Calculated properties

When SrPt2 in Fd-3m is calculated with SevenNet-0 (machine-learned potential), the formation enthalpy is -0.86 eV/atom.
When B1 RbH is calculated with PET-OMAD-S (machine-learned potential), the VRH Poisson's ratio is 0.253, the vL (polycrystal) is 3.155 km s⁻¹, the transverse elastic wave velocity in the polycrystal is 1.815 km s⁻¹ and the Debye temperature from elastic constants is 202.2 K.
When AlB2-type MoB2 is calculated with GGA-PBEsol, the elastic stiffness coefficient c33 is 430.5 GPa, the elastic stiffness coefficient c44 is 153.6 GPa, the frequency of the highest optical mode at Γ in the computed cell is 870.4 1/cm, the VRH Poisson's ratio is 0.271, the vL (polycrystal) is 8.562 km s⁻¹ and the transverse elastic wave velocity in the polycrystal is 4.798 km s⁻¹.
We ran GGA-PBEsol on wurtzite BP in P63mc (+3% uniaxial strain along [0001]) and found that its average lateral strain is -0.155 %.
We ran r²SCAN on TiAgAl2 in I-4m2 and found that its average DOS within approximately ±0.2 eV of the Fermi level is 0.724 states/eV per atom, its average vF is 4.120 10⁵ m/s, its shear modulus (VRH average) is 54.93 GPa, its VRH-averaged elastic modulus E is 141.9 GPa, its elastic stiffness coefficient c11 is 171.3 GPa and its elastic stiffness coefficient c12 is 94.61 GPa.
We ran GGA-PBEsol on pretulite (ScPO4) and found that its elastic stiffness coefficient c44 is 99.00 GPa, its frequency of the highest optical mode at Γ in the computed cell is 1055 1/cm, its VRH Poisson's ratio is 0.282, its vL (polycrystal) is 8.698 km s⁻¹, its transverse elastic wave velocity in the polycrystal is 4.790 km s⁻¹ and its Debye temperature from elastic constants is 726.8 K.
When Zn4TeO3 in P-43m is calculated with GGA-PBEsol, the transverse elastic wave velocity in the polycrystal is 2.136 km s⁻¹ and the Debye temperature from elastic constants is 290.7 K.
We ran MACE-MPA-0 (machine-learned potential) on LiSnP in P4/nmm and found that its formation enthalpy is -0.09 eV/atom.
When InBN2 in P-4m2 is calculated with GGA-PBE, the formation enthalpy is 0.06 eV/atom.
In the lab, C (diamond, Fd-3m) at ambient pressure shows a = 3.567 Å (natural diamond) and a density of 3.52 g/cm³ (natural). We ran GGA-PBEsol on C in Fd-3m (P = 10 GPa) and found that its lattice parameter along the a axis is 3.529 angstrom, its calculated density is 3.632 g/cm3, its mean nearest-neighbour (NN) spacing is 1.528 angstrom, its shortest center-to-vertex distance in the C coordination polyhedron is 1.528 angstrom, its maximum distance from C to its first-shell neighbors is 1.528 angstrom and its change in cell volume is -2.116 %.
We ran MACE-MPA-0 (machine-learned potential) on W3Ni in Pm-3m and found that its formation enthalpy is 0.14 eV/atom.
Measurements on AuGa2 (fluorite, Fm-3m) at ambient pressure find an electron–phonon coupling constant of 0.442 (single crystal, by McMillan's formula, from measured Tc, assuming mu* = 0.1). We ran r²SCAN on fluorite-type AuGa2 (P = 2.5 GPa) and found that its lowest zone-centre optic mode frequency (negative when imaginary) is 146.2 1/cm, its dimensionless electron–phonon coupling λel-ph is 0.533 and its electronic mean free path at T = 300 K is 12.06 nm.